Task: estimate the HSE06 result for a Mg_Si center in quartz (silicon dioxide) [P3_221, no. 154] (charge -1, spin 1/2, about C1 symmetry, nucleus: Si with 4 O at 1.60 to 1.65 Å, 1.65 Å from the atom with the most spin) (remark: HSE06, which gave the structure, may spread the hole too far; the isotropic part lacks core polarization).
Answer: isotropic ²⁹Si hyperfine coupling a 34.6 MHz and axial ²⁹Si hyperfine coupling b (A∥ = a + 2b) -1.09 MHz

Q: What does HSE06 give for a nearest-neighbor Ga_Si–Fe_i pair in diamond cubic elemental silicon (charge +1, spin 2, about Cs symmetry, nucleus: Si with 3 Si at 2.35 to 2.40 Å, 1 Ga at 2.49 Å and 1 Fe at 2.62 Å, 2.62 Å from the atom with the most spin, mean of 2 alike) (remark: the isotropic part lacks core polarization)?
A: The isotropic ²⁹Si hyperfine coupling a is -9.58 MHz and the axial ²⁹Si hyperfine coupling b (A∥ = a + 2b) is -3.04 MHz.

Q: What does r²SCAN on HSE06 geometries give for a nearest-neighbor V_C–H_i pair in 3C-carborundum (3C polytype, charge 0, spin 1/2, about C2v symmetry, nucleus: Si with 3 C at 1.88 to 1.97 Å, 3.18 Å from the atom with the most spin, mean of 2 alike) (remark: the isotropic part lacks core polarization)?
A: The isotropic ²⁹Si hyperfine coupling a is 7.39 MHz and the axial ²⁹Si hyperfine coupling b (A∥ = a + 2b) is 1.11 MHz.

Q: What does HSE06 give for a nearest-neighbor Al_Si–V_N pair in sinoite (disilicon dinitride oxide) (charge +1, spin 1/2, about C1 symmetry, nucleus: Si with 1 O at 1.59 Å and 2 N at 1.69 Å, 3.12 Å from the atom with the most spin) (remark: this charge is never the stable one; not fully relaxed; the isotropic part lacks core polarization)?
A: The isotropic ²⁹Si hyperfine coupling a is -141 MHz and the axial ²⁹Si hyperfine coupling b (A∥ = a + 2b) is -19.6 MHz.

Task: estimate the DD-PBE0 on HSE06 geometries result for a Zn_Si center in β-trisilicon tetranitride (charge -1, spin 1/2, about Cs symmetry, nucleus: Si with 4 N at 1.65 to 1.77 Å, 3.5 Å from the atom with the most spin, mean of 2 alike) (remark: the isotropic part lacks core polarization).
Answer: isotropic ²⁹Si hyperfine coupling a 3.71 MHz and axial ²⁹Si hyperfine coupling b (A∥ = a + 2b) -0.40 MHz